Calculated properties

HSE run on C₉H₈O₄S in P-1, triclinic finished: computed least direct gap = 3.33 eV, computed band gap with spin-orbit coupling = 3.33 eV
HSE run on LiPaF6 in R-3 finished: computed least direct gap = 6.69 eV, computed band gap with spin-orbit coupling = 6.43 eV, computed least direct gap with spin-orbit coupling = 6.43 eV
HSE run on Na6(PO4)2·H2O in C2/c finished: computed least direct gap = 6.46 eV, computed band gap with spin-orbit coupling = 6.46 eV
HSE run on Cu1 O10 P2 Ti2 in P2₁/c, monoclinic finished: computed least direct gap = 3.96 eV
HSE run on C₁₈H₁₂BrN₅O in P-1, triclinic finished: computed least direct gap = 4.18 eV, computed band gap with spin-orbit coupling = 4.11 eV
HSE run on antifluorite K₂S finished: computed least direct gap = 3.57 eV, computed band gap with spin-orbit coupling = 3.34 eV
HSE run on LiCu3ZrS4 in P-43m finished: computed least direct gap = 3.24 eV, computed band gap with spin-orbit coupling = 3.02 eV
HSE run on CsNaMoO4·2H2O in P212121 finished: computed least direct gap = 6.25 eV, computed band gap with spin-orbit coupling = 6.22 eV
HSE run on Ca2 I2 Se1 in R-3m, rhombohedral finished: computed least direct gap = 4.56 eV, computed band gap with spin-orbit coupling = 3.47 eV, computed least direct gap with spin-orbit coupling = 4.26 eV
GW (G₀W₀@r²SCAN) run on Cd1 Ga1 N1 O1 in Pca2₁, orthorhombic finished: computed least direct gap = 1.80 eV, quasiparticle weight at valence top = 0.75, quasiparticle weight at conduction bottom = 0.80, computed least direct gap with spin-orbit coupling = 1.80 eV
HSE run on H2 In2 O11 S1 Te2 in C2/c, monoclinic finished: computed least direct gap = 5.19 eV, computed band gap with spin-orbit coupling = 5.07 eV, computed least direct gap with spin-orbit coupling = 5.15 eV
HSE run on C₁₀H₁₆Cl₄N₆Pd in P-1, triclinic finished: computed least direct gap = 2.48 eV, computed band gap with spin-orbit coupling = 2.38 eV